Calculated properties

Calculations on ZnAl2P2I2 (R3m) (at 2 GPa) with r2SCAN+rVV10 yield a density of states within about 0.4 eV of the Fermi level of 0.330 states/eV per atom.

With MACE-MPA-0 (machine-learned potential), we obtain for PtNi2TeO6 (R3) a bulk modulus of 153 GPa.

Calculations on Ag5CuSn2 (Pm) (uniaxial [100] strain of -1%) with PBEsol yield a longest distance from Sn to its first shell of neighbours of 3.039 Å and a mean transverse strain of 0.376 %.

With PBE+D4, we obtain for InGaAs2 (R-3m) a volume of 20.9 Å³/atom.

With rev-vdW-DF2, we obtain for 2H-tungsten ditelluride a bulk modulus of 40 GPa.

Calculations on Mn2AuIn (P4/mmm) (+1% biaxial strain in the (110) plane) with PBE yield a magnetic moment of 0.00 μB/atom.

With PBEsol, we obtain for InGaMgO4 (R3m) ((0001) biaxial strain, ε = +3%) a strain normal to the (0001) plane of -2.694 %.

With HSE06, we obtain for Ge7Si (P3m1) (+3% biaxial strain in the (0001) plane) (remark: doubtful: the step to a band edge, which was taken from another method's bands, may not hold here) a calculated band gap of 0.00 eV.